First-principles data

transfer of CO from adsorbed Ir(CO) to the Ir(111) surface, leaving an Ir adatom; harmonic transition-state theory on optB88-vdW//rev-vdW-DF2 (remark: the same calculation in rev-vdW-DF2 missed its lab check on barriers); log10 of the rate constant of the forward reaction in s⁻¹ at 200 °C 6.9; log10 of the rate constant of the forward reaction in s⁻¹ at 300 °C 7.9; log10 of the rate constant of the forward reaction in s⁻¹ at 400 °C 8.5; log10 of the reverse rate constant in s⁻¹ at 300 °C, per site at unit coverages 9.3
α-cristobalite SiO2(101) surface with 4.9 single silanol groups per nm², band of the bend of CH bonded to two C and Hf (mixed with the Si-O stretch of OH bonded to Si; the 5th highest in wavenumber of 6 such; 2 modes per cell) at the reacting site after the step O-H* + HfCp(NMe2)3 → O-Hf(C5H5)(NMe2)2* + HNMe2, slab model with a cell area of 1.6 nm²; rev-vdW-DF2 (remark: such values missed their lab check in r2SCAN+rVV10; the product may have lower forms); intensity-weighted average harmonic wavenumber 881 1/cm
surface decomposition of CH3CNCH2* to CH2CNCH2* + H* on the Al termination of θ-CuAl2(001); RPBE//rev-vdW-DF2 (remark: not checked against measurements; the surface itself rearranges); reaction energy E_rxn, non-interacting separate adsorbates 0.21 eV
gaseous IrCl3Br⁻, anion of: bromotrichloroiridium; ωB97M-V//ωB97X-D3(BJ); spin multiplicity of the ground state 3
4H-SiC, carbon self-interstitial, minimum-energy configuration at every charge state; hybrid DFT (HSE06) (remark: not checked against measurements); lowest eigenvalue of the elastic dipole tensor in charge state +2, with the Fermi level at the VBM (positive for lattice expansion) 8.6 eV; intermediate principal value of the elastic dipole tensor (positive = expansive) for charge state +2, Fermi level at the VBM 15.8 eV; P_max(q = +2, EF = E_VBM), largest eigenvalue of the elastic dipole tensor (positive = expansion) 23.9 eV
extra Mg atom in phosphosilicate glass with one P to eight Si, q = +1, EF = Eg/2 above the VBM, average of the lowest-energy sites of all cells; DD-PBE0 on r2SCAN geometries (remark: not checked against measurements; the glass is a bond-switching model); solution energy relative to a free magnesium atom -2.21 eV
gaseous SnMe(CF3), name: methyl(trifluoromethyl)tin; ωB97X-D3(BJ); E_ZPE 1.318 eV
hydrogenated amorphous silicon carbonitride (SiCN:H) with 21% H (modelled as Si46N32C26H28), one Kr atom, at one cell's bottleneck, in a ring of 6 Si, 3 C and 3 N atoms, centred 0.7 Å from the nearest atom of the undisturbed glass, closest contact Kr to H 2.34 Å; transition-state theory on r2SCAN+rVV10 (remark: not checked against measurements; the glass is a bond-switching model; bonds of the glass change; uncertain by an order of magnitude or more; a real film may be far more permeable); log10(P in mol/m/s/Pa) for the given cell, dilute-gas regime, 25 °C -103.5; log10(P in mol/m/s/Pa) for the given cell, dilute-gas regime, 200 °C -70.7; log10(P in mol/m/s/Pa) for the given cell, dilute-gas regime, 400 °C -54.0
asymmetric coincidence-site-lattice boundary Σ23 (5 -14 3)/(-5 -13 6) in bcc Mo, misoriented by 40.5°, with interstitial C, MLFF-screened site, rank 1 out of 82 counting from the most stable, areal solute concentration 0.66 atoms/nm²; DFT (r2SCAN) (remark: not checked against measurements); solute segregation energy with respect to the most stable solute site in bulk Mo (negative for attraction) -2.64 eV
reaction Al(EtCp)(CH3)2* → Al(EtCp)(CH3)* + CH3* on Al/Ir-terminated IrAl(110); harmonic transition-state theory on RPBE//rev-vdW-DF2; log10 of the rate constant of the forward reaction in s⁻¹ at 200 °C 10.0; log10 of the rate constant of the forward reaction in s⁻¹ at 300 °C 10.5; log10 of the rate constant of the forward reaction in s⁻¹ at 400 °C 10.9; log10 of the reverse rate constant in s⁻¹ at 300 °C, per site at unit coverages 4.8; log10 of the reactive sticking probability at 300 °C -2.6
bare Ru(0001), reaction HfCp(NMe2)3 → C11H22HfN3* + H* (by C-H scission; HfCp(NMe2)3 = (cyclopentadienyl)tris(dimethylamido)hafnium) at a full inhibitor layer of ethanethiol (bound by EtSH → C2H5S* + ½ H2; 6.3 per nm²), 1.57 nm² cell, gas at 10 Pa; transition-state theory on r2SCAN+rVV10 (remark: not checked against measurements; an unconfirmed saddle; with estimated vibrations); Arrhenius activation energy of the reaction from the adsorbed state at 250 °C 2.58 eV; log10 of the attempt frequency for reaction from the adsorbed state in s⁻¹ at 250 °C 8.4; log10 of the forward rate constant from the adsorbed state (s⁻¹) at 250 °C -16.5; base-10 logarithm of the reactive sticking coefficient, 250 °C -29.7
water-solvated [Ru(C6H4O2)(OH)(H2O)3] complex, octahedral, doublet, ligand bound by 2 phenolic O; ligand, in any protonation state: catecholate; ωB97M-V/SMD//B3LYP-D4 with no outer waters; lowest Wiberg bond order from Ru to the ligand's phenolic O 0.47; highest Wiberg bond order from Ru to the ligand's phenolic O 0.61; ruthenium–hydroxo Wiberg bond order (WBO) 0.67; minimum Ru–water Wiberg bond order 0.24; Ru–H₂O Wiberg bond order (highest value) 0.26
reaction Al(N(CH3)2)3* + Co(tmeda)Cl2* → Al(N(CH3)2)3Cl* + Co(tmeda)Cl* on Al/Co-terminated CoAl(110), tmeda: tetramethylethylenediamine; rev-vdW-DF2 (remark: this method puts whole depositions too far uphill); reaction energy E_rxn, non-interacting separate adsorbates -0.40 eV
the third intermediate in the aqueous cleavage of the Si-Sn bond of SiH2(OH)-SnH3 (a cluster model of SiGeSn) by HF2⁻, 3 further explicit waters, etchant at 1 mol/L, direct path with no adduct; at this point: with the bond broken and a new group on the center; B3LYP-D4/C-PCM; silicon–tin separation along the bond to the leaving group 5.427 Å
Ca/Si co-substituted wurtzite Al0.67Sc0.33N with cation-site fractions of 8.33% Ca and 8.33% Si, zero pressure, one Al24Sc16Si4Ca4N48 SQS; DFT-PBEsol (remark: the same calculation in r2SCAN+rVV10 missed its lab check); high-frequency dielectric constant perpendicular to the c axis 5.55; electronic dielectric constant along [0001] 5.81
cyclo[C(CH2CH3)(SiH2)CHCHCHCH]* on Si-terminated CoSi2(111); RPBE//rev-vdW-DF2 (remark: the same calculation in rev-vdW-DF2 missed its lab check); reaction energy to form it from the gases CH4, SiH4 and H2 8.42 eV
Pca2₁ Hf0.5Zr0.5O2 with 3.12% Mg on cation sites, compensated by vacancies on 1.56% of O sites, film orientation (111), biaxial strain +3%, one Zr16Hf15MgO63 SQS, switching path: uniform, polar ↔ spacer layer swap; HSE06 on r2SCAN+rVV10 geometries (remark: another path to the same state is lower); computed VBM–CBM gap (at the transition state) 5.5 eV
Cl-covered Si(001)-2×1, strained by +1.5% in its plane, reaction SiCl2(g) + Cl* → SiCl3* (insertion in a surface bond) at a surface Si atom, 2.44 nm² cell; transition-state theory on rev-vdW-DF2//r2SCAN+rVV10 (remark: not checked against measurements); base-10 logarithm of the per-site rate (s⁻¹, per free site) of barrier crossing from the gas at 1 Torr and 400 °C -0.1; base-10 logarithm of the per-site rate (s⁻¹, per free site) of barrier crossing from the gas at 1 Torr and 600 °C 0.3; base-10 logarithm of the per-site rate (s⁻¹, per free site) of barrier crossing from the gas at 1 Torr and 800 °C 0.6; base-10 logarithm of the per-site rate (s⁻¹, per free site) of barrier crossing from the gas at 1 Torr and 1000 °C 0.8; log₁₀ of the first-order rate constant for reaction from the adsorbed state, in s⁻¹, at 400 °C 9.1; log₁₀ of the first-order rate constant for reaction from the adsorbed state, in s⁻¹, at 600 °C 9.6
gas-phase EI fragmentation pathway SF2Br + e⁻ → SF2 + Br⁺ + 2e⁻; B2GP-PLYP-D3(BJ)//ωB97X-D3(BJ) (remark: not checked against measurements); thermodynamic energy threshold E_thr at 0 K 12.21 eV
surface Pd vacancy on Pd-terminated Pd2Si(11-20) (Fe2P structure), unreconstructed, termination with the lowest surface energy; PBEsol + transition-state theory with r2SCAN vibrations (remark: the same calculation in r2SCAN missed its lab check on pure metals' adatoms; the vibrations may not be converged with the k-points; this ideal face wouldn't be stable in equilibrium; the crystal distorts easily, so it may depend on the cell; may be far off, as the crystal is nearly unstable); base-10 logarithm of the defect diffusion coefficient (cm²/s) parallel to [001] at 300 °C -16.0
wurtzite AlN (P63mc), interstitial H next to interstitial N, charge -1, spin 1/2, about Cs symmetry, nucleus: Al with 4 N at 1.76 to 1.92 Å, 1.76 Å from the atom with the most spin; r2SCAN on HSE06 geometries (remark: this charge is never the stable one; the isotropic part lacks core polarization); ²⁷Al isotropic hyperfine coupling constant -26.3 MHz; axial part b of the aluminum-27 hyperfine interaction (A∥ = A_iso + 2b) 2.60 MHz
a-InGaZnO (In:Ga:Zn = 1:1:4), O atom (bonded to 1 In, 1 Ga and 1 Zn at 1.81 to 2.14 Å), pristine, quenched model 3; LAK on r2SCAN geometries (remark: such values missed their lab check; a learned potential made the glass); ¹⁷O quadrupolar coupling constant C_Q 4.72 MHz
Σ31 (651)[-111] symmetric tilt grain boundary in bcc W; r2SCAN + Landauer transport (remark: this method missed its lab check; may not be converged); area-specific resistance 1.11 fΩ m²; mean electron reflection probability 47.4 %; areal Landauer conductance 0.4282 ×10¹⁵ S/m²
gas-phase dissociation ZrCl3(OiPr)⁻ → ZrCl2(OiPr) + Cl⁻; ωB97M-V//ωB97X-D3(BJ) (remark: not checked against measurements); dissociation energy at 0 K 2.43 eV